formula & symmetry & system & method & remark & result & observed \\
\hline
monoclinic Sc2Se3 & No. 15 & (131) facet, top layer Sc2Se3, then Sc2Se3 & r2SCAN & - & outer atoms move out from slab middle (Sc) -0.14 Å & - \\
cubic antiperovskite Ca3GeO & Pm-3m & (210) surface, ending in half a plane of CaGe over Ca2O & r2SCAN & - & outer atoms move out from slab middle (Ge) -0.39 Å; outer atoms move out from slab middle (Ca) -0.40 Å & - \\
TiO2-II & - & substitutional silicon impurity at the titanium site & r²SCAN with HSE06 band edges & - & unpaired electrons (charge +2) 0.00; unpaired electrons (charge +1) 1; unpaired electrons (charge 0) 0.00 & - \\
tetragonal MgSnN2 & No. 122 & substitutional lithium impurity at the magnesium site & r²SCAN with HSE06 band edges & - & emission width at 300 K (electron capture at charge 0) 0.44 eV & - \\
SrMg3SiN4 & I41/a & Mg and Si on each other's sites, charge: 0 & r2SCAN & - & energy to exchange two nearby atoms 1.21 eV & - \\
C40 TiSi2 & No. 180 & (0001) facet, top layer TiSi2, then TiSi2 & r2SCAN & - & tensile surface stress averaged over directions 3.3 N/m & - \\
wurtzite InP & No. 186 & substitutional magnesium impurity at the indium site & HSE06 & - & transition level above valence band (0/-1) 0.06 eV; transition level below conduction band (0/-1) 1.42 eV & InP (F-43m): defect level above the valence band = 0.041 eV (for Mg, acceptor), defect level above the valence band = 41 meV (for Mg, shallow acceptor) \\
orthorhombic Sr2GeO4 & No. 70 & hydrogen in an interstitial position & DD-RSH-CAM & - & transition level above valence band (+1/-1) 5.69 eV; transition level below conduction band (+1/-1) 1.62 eV & - \\
trigonal Rb2PdC2 & No. 164 & (11-20) facet, top layer Rb2PdC2, then Rb2PdC2, from the bulk band edges & r2SCAN & - & electron affinity 1.18 eV & - \\
tetragonal Tb2Ni2Sn & No. 127 & (100) facet, top layer Tb, then Ni & r2SCAN & - & work function 2.96 eV & - \\
tetragonal Li2LaTa2O7 & No. 139 & (101) facet, top layer O, then La & r2SCAN & - & work function 1.46 eV & - \\
tetragonal La4Si2O7S3 & No. 141 & vacancy on the sulfur sublattice, 4a position (0, 0.75, 0.12), optimal growth conditions for forming this defect & r²SCAN with HSE06 band edges & further charges may be stable & formation energy with Fermi level at valence band top (charge +2) -3.78 eV; formation energy with Fermi level at valence band top (charge +1) -1.28 eV; formation energy with Fermi level at valence band top (charge 0) 2.03 eV & - \\
monoclinic InRhCl6 & No. 5 & - & r²SCAN+rVV10 & - & volume 24.1 Å³ per atom & - \\
tetragonal CdP2 & - & substitutional sulfur impurity at the phosphorus site, site 8b, x/a = 0.02, y/b = 0.02, z/c = 0.63 & r²SCAN with HSE06 band edges & - & transition level above valence band (+1/0) 1.50 eV; transition level below conduction band (+1/0) 0.64 eV; transition level above valence band (0/-1) 1.53 eV; transition level below conduction band (0/-1) 0.61 eV & - \\
rhombohedral Te4O9 & No. 148 & (0001) facet, top layer 3 O, then 3 Te, 3 O and 3 O, from the bulk band edges & r²SCAN+rVV10 & - & electron affinity 4.09 eV & - \\
tetragonal Cs2PdI2Br4 & No. 139 & (100) facet, top layer 2 Br, then Cs2PdI2, from the bulk band edges & r²SCAN+rVV10 & - & electron affinity 5.88 eV & - \\
orthorhombic Ba2Si5N8 & No. 31 & substitutional oxygen impurity at the nitrogen site, 2a position (0, 0.8, 0.84), optimal growth conditions for forming this defect & r²SCAN with HSE06 band edges & - & formation energy with Fermi level in mid gap 0.31 eV & - \\
chalcopyrite MgSiAs2 & - & antisite silicon on the magnesium sublattice & r²SCAN with HSE06 band edges & - & transition level above valence band (+2/+1) 0.95 eV; transition level below conduction band (+2/+1) 0.86 eV; transition level above valence band (+1/0) 1.24 eV; transition level below conduction band (+1/0) 0.56 eV & - \\
monoclinic Sr2RhF7 & No. 14 & (102) facet, top layer 4 F, then F, from the bulk band edges & HSE06 & - & electron affinity 3.69 eV & - \\
orthorhombic Zr3NiO & No. 63 & (021) facet, top layer half a layer of Zr, then Ni & r2SCAN & - & work function 3.85 eV & - \\
cubic ordered Ba0.25Sr0.75O & No. 221 & (210) facet, top layer Sr2O2, then BaSrO2, from the bulk band edges & HSE06 & - & ionization potential 3.86 eV & - \\
monoclinic PdCrSe4 & No. 12 & - & r²SCAN+rVV10 & - & energy of formation -0.47 eV per atom & - \\
rhombohedral Ta6Zn7 & No. 166 & neutral vacancy on the zinc sublattice, 3a site (0, 0, 0), Zn-rich conditions & r2SCAN & - & unrelaxed formation energy 2.49 eV; change of net moment 0.0 μB & - \\
monoclinic CuAsO4 & No. 12 & copper interstitial, chemical potentials set by the host's decomposition products & r²SCAN+rVV10 with HSE06 band edges & further charges may be stable & formation energy with Fermi level at valence band top (charge +3) -2.23 eV; formation energy with Fermi level at valence band top (charge +2) -2.15 eV & - \\